Task: estimate the HSE result for Cs<sub>2</sub>K<sub>2</sub>OBr<sub>2</sub> in I4/mmm.
Answer: formation enthalpy -1.6 eV/atom

Q: What does r²SCAN give for CaIrSn in P4/nmm (under biaxial strain of +3% in the (001) plane, other dimensions fixed)?
A: The D(E) averaged from about 0.2 eV below to about 0.2 eV above E<sub>F</sub> is 0.537 states/eV per atom, the total energy per atom referenced to zero strain is 23.77 meV per atom and the mean in-plane stress σ<sub>∥</sub> (positive = tensile) is 5.036 GPa.

Q: What does HSE give for B-V2O5 in C2/c (+4.5% biaxial strain in the (010) plane, other dimensions held)?
A: The calculated band gap E<sub>g</sub> is 2.6 eV.
Measurements on unstrained V2O5 (Pmmn) find a band gap of 2.4 eV.

Q: What does HISS give for WTa2 in P-1?
A: The cell volume per atom is 17 A^3/atom.